cubic Y₃SbO₆ in I2₁3 by DFT-r2SCAN -> ΔH_f -3.18 eV/atom
BaZn3O4 in I4/mcm by DFT-r2SCAN -> ΔH_f -1.70 eV/atom
monoclinic Cu₂MnHfS₄ in Pc by r2SCAN+rVV10 -> ΔH_f -1.00 eV/atom
monoclinic AuRhGe₂S₆ in P2₁/c by r2SCAN+rVV10 -> ΔH_f -0.43 eV/atom